DFT results

Within GGA-PBEsol, Al1 Co4 Ti5 in P4/mmm is found to have a lowest ω_opt(Γ) (< 0 if imaginary) of 64.27 cm-1.
Hf3 Pd1 Ru2 in P4/mmm was studied in GGA-PBEsol, where its lowest ω_opt(Γ) (< 0 if imaginary) equals 64.72 cm-1.
Ge6 Nb2 Ti1 in C222 was studied in MACE-MPA-0 (machine-learned potential), where its lowest ω_opt(Γ) (< 0 if imaginary) equals 114.2 cm-1.
Ag1 W6 in R-3 was studied in PET-OMAD-S (machine-learned potential), where its lowest ω_opt(Γ) (< 0 if imaginary) equals 31.94 cm-1.
Pt5 W1 in R32 was studied in PET-MAD-S 1.6 (machine-learned potential), where its lowest ω_opt(Γ) (< 0 if imaginary) equals 59.80 cm-1.
ZrMo3C2N2 in C2/m was studied in GGA-PBEsol, where its lowest ω_opt(Γ) (< 0 if imaginary) equals 166.7 cm-1.
Ba2 Ge1 Pd1 in R3m was studied in GGA-PBEsol, where its lowest ω_opt(Γ) (< 0 if imaginary) equals 57.90 cm-1.
Ba1 F6 V1 in R-3 was studied in PET-OMat-S+D3(BJ) (machine-learned potential), where its lowest ω_opt(Γ) (< 0 if imaginary) equals 76.95 cm-1.